DFT results

- orthorhombic CdP in #61, temperature: 900, bands: hse06, carriers: electrons, doping: 19: AMSET without the carriers' screening of phonons (r2SCAN's bands fitted to HSE06's, with spin-orbit coupling) electron mobility at 900 K (AMSET) 31 cm²/Vs, electron drift mobility along the second-best axis at T = 900 K from AMSET 32 cm²/Vs, relative contribution of polar optical phonons to electron scattering in the pure crystal at 900 K 90 %, polar optical phonon scattering rate of electrons in the pure crystal at 900 K 135.1 per ps, electron mobility at n = 10¹⁹ cm⁻³ and 900 K (AMSET) 29 cm²/Vs, n-type electrical conductivity from AMSET at a carrier density of 10¹⁹ cm⁻³ and T = 900 K 46 S/cm
- wulfenite (PbMoO4), temperature: 900, bands: hse06, carriers: electrons, doping: 19: AMSET without the carriers' screening of phonons (r2SCAN's bands fitted to HSE06's, with spin-orbit coupling) electron mobility at 900 K (AMSET) 1 cm²/Vs, electron drift mobility along the second-best axis at T = 900 K from AMSET 2 cm²/Vs, relative contribution of polar optical phonons to electron scattering in the pure crystal at 900 K 100 %, polar optical phonon scattering rate of electrons in the pure crystal at 900 K 973.1 per ps, electron mobility at n = 10¹⁹ cm⁻³ and 900 K (AMSET) 1 cm²/Vs, n-type electrical conductivity from AMSET at a carrier density of 10¹⁹ cm⁻³ and T = 900 K 2 S/cm